Computed values

[r2SCAN + T-matrix and Boltzmann transport] boron nitride in F-43m, substitutional Si on the N site (Si_N), q = +2, S = 3/2, without phonon–carrier scattering, n_def = 1×10²⁰ cm⁻³ (remark: this method missed its lab check on dopants that give free carriers; leaves out scattering by the defect's spin or reorientation): LTC at room temperature with the defect modelled solely by its mass difference ΔM = 585 W/(m·K)
[HSE06 (partly with r2SCAN force constants) + T-matrix and Boltzmann transport] indium gallium zinc oxide in R3m, F at an interstitial site (F_i), ordered host, defect charge -1, defect density 1E20/cm³, carrier scattering of phonons omitted, direction-averaged (remark: the same calculation in r2SCAN missed its lab check on dopants that give free carriers; the defect's scattering is probably a little low; the real, disordered material conducts heat much less well): lattice thermal conductivity at room temperature with a boundary scattering length of 20 nm = 5.09 W/(m·K), lattice thermal conductivity at room temperature with a boundary scattering length of 100 nm = 8.76 W/(m·K), lattice thermal conductivity at room temperature with a boundary scattering length of 1000 nm = 14.7 W/(m·K)
[PBEsol (partly with r2SCAN force constants) + T-matrix and Boltzmann transport] 4H-silicon carbide in P63mc, substitutional Cd on the Si site (Cd_Si), 4H structure, h site of the Si sublattice, defect charge -2, 1 × 10^20 defects per cm³, scattering by free carriers omitted, mean over directions (remark: the same calculation in r2SCAN missed its lab check on dopants that give free carriers; the defect's scattering is probably a little low; from a small supercell, whose images affect the defect strongly): lattice thermal conductivity at room temperature with defect scattering from force-constant changes only = 275 W/(m·K)
[r2SCAN + T-matrix and Boltzmann transport] silicon, substitutional Mo dopant (Mo_Si), neutral charge state, spin magnetic moment 2 μ_B (remark: this method missed its lab check; leaves out scattering by the defect's spin or reorientation; rough, as it's largely extrapolated to long waves): κ_lat(300 K) at a defect concentration of 1×10²¹ cm⁻³ = 25.5 W/(m·K)
[r2SCAN + T-matrix and Boltzmann transport] alpha-Al2O3 in R-3c, P on O's site, charge -1, no free-carrier scattering, 1e20 defects/cm³ (remark: this method missed its lab check on dopants that give free carriers; the defect's scattering is probably a little low): in-plane (⊥ c) lattice thermal conductivity at room temperature = 28.8 W/(m·K), phonon thermal conductivity parallel to the c-axis at room temperature = 29.7 W/(m·K)
[PBEsol (partly with r2SCAN force constants) + T-matrix and Boltzmann transport] carbon in Fd-3m, substitutional In dopant (In_C), q = -1, without phonon-carrier scattering (remark: the same calculation in r2SCAN missed its lab check on dopants that give free carriers; rough, as it's largely extrapolated to long waves; from a small supercell, whose images affect the defect strongly): κ_lat(300 K) at a defect concentration of 1×10²¹ cm⁻³ = 113 W/(m·K)
[r2SCAN + T-matrix and Boltzmann transport] zinc-blende AlAs in F-43m, interstitial H, charge +1, no free-carrier scattering (remark: this method missed its lab check on dopants that give free carriers; the defect's scattering is probably a little low; rough, as an atom is too loosely held to be harmonic): lattice thermal conductivity (LTC) with 1 × 10^17 defects/cm^3 at room temperature = 100 W/(m·K), lattice thermal conductivity (LTC) with 1 × 10^18 defects/cm^3 at room temperature = 96.1 W/(m·K), lattice thermal conductivity κ_l (300 K, 1e19 defects/cm³) = 75.5 W/(m·K), lattice thermal conductivity at room temperature for a defect concentration of 1 × 10²⁰ cm⁻³ = 35.2 W/(m·K), κ_lat(300 K) at a defect concentration of 1×10²¹ cm⁻³ = 11.5 W/(m·K)
[r2SCAN + T-matrix and Boltzmann transport] aluminum nitride, substitutional Pt on the Al site (Pt_Al), charge state 0, 3 unpaired spins, isotropic average (remark: this method missed its lab check; leaves out scattering by the defect's spin or reorientation): lattice thermal conductivity (LTC) with 1 × 10^17 defects/cm^3 at room temperature = 341 W/(m·K), lattice thermal conductivity (LTC) with 1 × 10^18 defects/cm^3 at room temperature = 323 W/(m·K), lattice thermal conductivity κ_l (300 K, 1e19 defects/cm³) = 261 W/(m·K), lattice thermal conductivity at room temperature for a defect concentration of 1 × 10²⁰ cm⁻³ = 122 W/(m·K), κ_lat(300 K) at a defect concentration of 1×10²¹ cm⁻³ = 28.2 W/(m·K)
[PBEsol (partly with r2SCAN force constants) + Boltzmann transport (3- and 4-phonon and isotope scattering)] gallium phosphide (remark: only informally compared with measurements): lattice thermal conductivity at room temperature with a boundary scattering length of 20 nm = 8.12 W/(m·K), lattice thermal conductivity at room temperature with a boundary scattering length of 100 nm = 21.9 W/(m·K), lattice thermal conductivity at room temperature with a boundary scattering length of 1000 nm = 56.1 W/(m·K)
[r2SCAN + T-matrix and Boltzmann transport] gallium nitride, substitutional S on the N site (S_N), +1 charge state, 1 × 10²⁰ defects per cm³, excluding scattering by free carriers, isotropic average (remark: this method missed its lab check on dopants that give free carriers; the defect's scattering is probably a little low): lattice thermal conductivity at room temperature with defect scattering from force-constant changes only = 168 W/(m·K)
[HSE06 (partly with r2SCAN force constants) + T-matrix and Boltzmann transport] gallium arsenide, substitutional C on the As site (C_As), q = -1, without phonon-carrier scattering (remark: the same calculation in r2SCAN missed its lab check on dopants that give free carriers; the defect's scattering is probably a little low): lattice thermal conductivity (LTC) with 1 × 10^17 defects/cm^3 at room temperature = 46.2 W/(m·K), lattice thermal conductivity (LTC) with 1 × 10^18 defects/cm^3 at room temperature = 45.9 W/(m·K), lattice thermal conductivity κ_l (300 K, 1e19 defects/cm³) = 43.5 W/(m·K), lattice thermal conductivity at room temperature for a defect concentration of 1 × 10²⁰ cm⁻³ = 32.9 W/(m·K), κ_lat(300 K) at a defect concentration of 1×10²¹ cm⁻³ = 16.5 W/(m·K)
[r2SCAN + T-matrix and Boltzmann transport] indium arsenide, substitutional P on the In site (P_In), q = +2, n_def = 1 × 10²⁰ cm⁻³, no scattering by free carriers (remark: this method missed its lab check on dopants that give free carriers; the host's gap nearly or wholly closes in this functional): LTC at room temperature with the defect modelled solely by its mass difference ΔM = 19.6 W/(m·K)
[PBEsol (partly with r2SCAN force constants) + T-matrix and Boltzmann transport] baddeleyite (zirconia), substitutional Sb on the Zr site (Sb_Zr), +1 charge state, 1 × 10²⁰ defects per cm³, excluding scattering by free carriers, isotropic average (remark: the same calculation in r2SCAN missed its lab check on dopants that give free carriers; the defect's scattering is probably a little low; the host's anharmonic force constants fit less well than usual): lattice thermal conductivity at room temperature with defect scattering from force-constant changes only = 9.04 W/(m·K)
[r2SCAN + T-matrix and Boltzmann transport] wurtzite ZnO in P63mc, interstitial F, charge -1, no free-carrier scattering, averaged over directions (remark: this method missed its lab check on dopants that give free carriers; the defect's scattering is probably a little low): lattice thermal conductivity (LTC) with 1 × 10^17 defects/cm^3 at room temperature = 48.1 W/(m·K), lattice thermal conductivity (LTC) with 1 × 10^18 defects/cm^3 at room temperature = 47.9 W/(m·K), lattice thermal conductivity κ_l (300 K, 1e19 defects/cm³) = 46.5 W/(m·K), lattice thermal conductivity at room temperature for a defect concentration of 1 × 10²⁰ cm⁻³ = 36.8 W/(m·K), κ_lat(300 K) at a defect concentration of 1×10²¹ cm⁻³ = 16.6 W/(m·K)
[HSE06 (partly with r2SCAN force constants) + T-matrix and Boltzmann transport] MgO in Fm-3m, interstitial B, charge +3, no free-carrier scattering, 1e20 defects/cm³ (remark: the same calculation in r2SCAN missed its lab check on dopants that give free carriers; the defect's scattering is probably a little low): lattice thermal conductivity at room temperature with a boundary scattering length of 20 nm = 14.1 W/(m·K), lattice thermal conductivity at room temperature with a boundary scattering length of 100 nm = 20.9 W/(m·K), lattice thermal conductivity at room temperature with a boundary scattering length of 1000 nm = 28.1 W/(m·K)
[HSE06 (partly with r2SCAN force constants) + T-matrix and Boltzmann transport] germanium, substitutional As dopant (As_Ge), q = +1, n_def = 1 × 10²⁰ cm⁻³, no scattering by free carriers (remark: the same calculation in r2SCAN missed its lab check on dopants that give free carriers): lattice thermal conductivity at room temperature with a boundary scattering length of 20 nm = 8.48 W/(m·K), lattice thermal conductivity at room temperature with a boundary scattering length of 100 nm = 19.5 W/(m·K), lattice thermal conductivity at room temperature with a boundary scattering length of 1000 nm = 37.5 W/(m·K)
[r2SCAN + T-matrix and Boltzmann transport] rutile tin dioxide, substitutional P on the Sn site (P_Sn), q = +1, n_def = 1 × 10²⁰ cm⁻³, no scattering by free carriers (remark: this method missed its lab check on dopants that give free carriers; the defect's scattering is probably a little low): in-plane (⊥ c) lattice thermal conductivity at room temperature = 31.6 W/(m·K), phonon thermal conductivity parallel to the c-axis at room temperature = 44.7 W/(m·K)
[HSE06 (partly with r2SCAN force constants) + T-matrix and Boltzmann transport] gallium antimonide, substitutional Si on the Ga site (Si_Ga), q = +1, n_def = 1 × 10²⁰ cm⁻³, no scattering by free carriers (remark: the same calculation in r2SCAN missed its lab check on dopants that give free carriers; the defect's scattering is probably a little low): lattice thermal conductivity at room temperature with a boundary scattering length of 20 nm = 4.36 W/(m·K), lattice thermal conductivity at room temperature with a boundary scattering length of 100 nm = 10.0 W/(m·K), lattice thermal conductivity at room temperature with a boundary scattering length of 1000 nm = 21.5 W/(m·K)
[HSE06 (partly with r2SCAN force constants) + T-matrix and Boltzmann transport] c-indium oxide, substitutional B on the In site (B_In), In site with C2 symmetry, neutral charge state, off-site B resembling an interstitial-vacancy pair, defect concentration 1×10²⁰ cm⁻³ (remark: the same calculation in r2SCAN missed its lab check): LTC at room temperature with the defect modelled solely by its mass difference ΔM = 12.2 W/(m·K), lattice thermal conductivity at room temperature with defect scattering from force-constant changes only = 8.32 W/(m·K)
[r2SCAN + T-matrix and Boltzmann transport] beta-silicon nitride, substitutional Ti on the Si site (Ti_Si), charge state 0, 1×10²⁰ defects per cm³ (remark: this method missed its lab check; this method makes the pure crystal's conductivity far too high): in-plane (⊥ c) lattice thermal conductivity at room temperature = 82.5 W/(m·K), phonon thermal conductivity parallel to the c-axis at room temperature = 156 W/(m·K)
[r2SCAN + T-matrix and Boltzmann transport] zinc-blende GeSi in F-43m, Cu on Ge's site, ordered model, charge -1, no free-carrier scattering (remark: this method missed its lab check on dopants that give free carriers; rough, as its electronic state depends on the k-points; the real, disordered material conducts heat much less well; sensitive to a small gap between the defect's levels): lattice thermal conductivity (LTC) with 1 × 10^17 defects/cm^3 at room temperature = 125 W/(m·K), lattice thermal conductivity (LTC) with 1 × 10^18 defects/cm^3 at room temperature = 108 W/(m·K), lattice thermal conductivity κ_l (300 K, 1e19 defects/cm³) = 70.8 W/(m·K), lattice thermal conductivity at room temperature for a defect concentration of 1 × 10²⁰ cm⁻³ = 29.5 W/(m·K)
[PBEsol (partly with r2SCAN force constants) + T-matrix and Boltzmann transport] β-Ga2O3 in C2/m, Na on Ga's site, octahedral Ga site, charge -2, no free-carrier scattering, 1e20 defects/cm³, averaged over directions (remark: the same calculation in r2SCAN missed its lab check on dopants that give free carriers; the defect's scattering is probably a little low): lattice thermal conductivity at room temperature with a boundary scattering length of 20 nm = 5.23 W/(m·K), lattice thermal conductivity at room temperature with a boundary scattering length of 100 nm = 8.29 W/(m·K), lattice thermal conductivity at room temperature with a boundary scattering length of 1000 nm = 12.4 W/(m·K)
[r2SCAN + T-matrix and Boltzmann transport] aluminum antimonide, substitutional As on the Sb site (As_Sb), charge state 0, 1×10²⁰ defects per cm³ (remark: this method missed its lab check): LTC at room temperature with the defect modelled solely by its mass difference ΔM = 43.2 W/(m·K), lattice thermal conductivity at room temperature with defect scattering from force-constant changes only = 51.5 W/(m·K)
[r2SCAN + T-matrix and Boltzmann transport] zinc-blende InP in F-43m, Ag on In's site, charge -2, no free-carrier scattering, 1e20 defects/cm³ (remark: this method missed its lab check on dopants that give free carriers; the change in the bonds probably reaches beyond the atoms calculated): LTC at room temperature with the defect modelled solely by its mass difference ΔM = 63.2 W/(m·K)